{"formula": "monoclinic hafnium(IV) oxide", "sg": "#14", "case": "nitrogen-for-oxygen substitution neighboring an aluminum-for-hafnium substitution (NO–AlHf), charge +3, spin 1/2, on the O site with 3 Hf at a mean 2.08 Å, about C1 symmetry, nucleus: Al with 4 O at 1.81 to 1.89 Å and 1 N at 1.92 Å, part of the defect, 1.92 Å from the atom with the most spin", "xc": "DD-PBE0 on HSE06 geometries", "²⁷Al quadrupolar coupling constant [MHz]": 11.4, "spin density integrated over the atom's Voronoi cell [electrons]": 0.011}
{"formula": "germanium (Ge)", "sg": "#227", "case": "Ge-site Al at the (111) ISF, q = 0, including its carrier, as in heavily doped material", "xc": "HSE06 on r2SCAN geometries (VASP)", "remark": "not checked against measurements; the cell has little or no gap", "ΔE_seg (site adjacent to the fault plane, nearest position, negative = segregation favored) [eV]": -0.058}
{"formula": "4H-carborundum", "sg": "#186", "case": "interstitial oxygen neighboring a boron-for-carbon substitution (O(i)–B(C)), 4H polytype, charge 0, spin 1/2, on the hexagonal site of C, about Cs symmetry, nucleus: Si with 3 C at 1.87 to 1.89 Å and 1 B at 1.89 Å, 1.89 Å from the atom with the most spin, mean of 2 alike", "xc": "r2SCAN on HSE06 geometries", "remark": "this charge is never the stable one; the isotropic part lacks core polarization", "isotropic ²⁹Si hyperfine parameter A_iso [MHz]": 22.4, "²⁹Si dipolar hyperfine coupling T (A∥ = a_iso + 2T) [MHz]": 1.17}
{"formula": "alpha-quartz silicon(IV) oxide", "case": "interstitial copper neighboring a boron-for-silicon substitution (Cu(i)–B(Si)), charge +1, spin 1/2, about C1 symmetry, nucleus: Cu with 3 O at 1.84 to 2.00 Å and 1 B at 2.53 Å, part of the defect and with the most spin", "xc": "r2SCAN on HSE06 geometries", "spin density integrated over the atom's Voronoi cell [electrons]": 0.679}
{"formula": "sinoite (disilicon dinitride oxide)", "case": "oxygen monovacancy neighboring an oxygen monovacancy (VO–VO), charge 0, atom: Si with 3 N at 1.75 to 1.76 Å, 1.4 Å from the defect", "xc": "r²SCAN", "remark": "the vacancy's electrons may be shared out unevenly", "QTAIM atomic charge of Si in the ground state [e]": 2.29, "shift in the QTAIM atomic charge of Si from its value in the defect-free crystal [e]": -0.84}
{"formula": "gaseous GaMePh", "case": "name: methyl(phenyl)gallium", "xc": "r2SCAN-D4//ωB97X-D3(BJ)", "remark": "not checked against measurements", "ionisation energy (vertical) [eV]": 6.99, "adiabatic ionization energy [eV]": 5.88, "electron affinity (vertical) [eV]": 0.70, "EA_adiab [eV]": 1.17, "vertical photodetachment energy of the anion [eV]": 1.52}
{"formula": "one F atom replacing one O atom in a-InGaZnO4", "case": "mean over 3 sites with 2 In + 1 Ga + 1 Zn around the replaced O", "xc": "HSE", "remark": "a learned potential made the glass; not checked against measurements; some sites trap no further electrons; some of its traps are shallow in r2SCAN, and may ionise in a larger cell", "(-/+) transition level below the conduction band [eV]": -0.68}
{"formula": "Se vacancy with added H near the interface of amorphous HfO2 on monolayer WSe2", "case": "1.6 Å from interface 1 in monolayer WSe2", "xc": "HSE06+D3(BJ)", "remark": "one site in one model", "net spin moment of the cell at charge 0 [μ_B]": 1, "shortest interatomic distance from the H atom to a bonded neighbour, W, charge state 0 [Å]": 1.895, "Q(H) from IAO analysis, charge state 0 [e]": -0.21, "largest atomic Hirshfeld spin population, on W, charge state 0 [μ_B]": 0.71}
{"formula": "one Ta atom filling a monovacancy 3.0 Å beneath the Mo(100) surface", "xc": "rev-vdW-DF2", "signed vertical distance of Ta above the clean slab's top atoms [Å]": -3.02, "off-centre displacement of the tantalum atom [Å]": 0.01, "nearest-neighbor Ta–Mo distance [Å]": 2.74, "net charge on tantalum (Bader partitioning) [e]": 0.58, "maximum relaxation distance of any host atom [Å]": 0.03}
{"formula": "isolated neutral Be–Tl diatomic system", "case": "lowest-energy state found, with respect to the isolated atoms", "xc": "scalar-relativistic LDA", "remark": "not checked against measurements; lacks spin-orbit coupling, which matters here", "pair potential V(r) at r = 2.2 Å [eV]": -0.840, "pair potential V(r) at r = 2.4 Å [eV]": -1.046}
{"formula": "polar orthorhombic (Pca21) ZrO2 with La on 6.25% of the cation sites, Ge on 3.12% of the cation sites and compensating vacancies on 1.56% of the O sites", "case": "stress-free, one quasi-random Zr29La2GeO63 cell", "xc": "HSE", "remark": "not checked against measurements; the polar phase is strongly distorted", "unit-cell parameter a [Å]": 5.283, "lattice constant b [Å]": 5.101, "c-axis lattice parameter [Å]": 5.131}
{"formula": "perovskite-type SrTiO3/SrHfO3 superlattice with (111) interfaces", "case": "1 + 3 cation planes per period, cell relaxed to zero stress, P21/c", "xc": "HSE06 on r2SCAN+rVV10 geometries", "remark": "not checked against measurements", "theoretical energy gap [eV]": 4.73}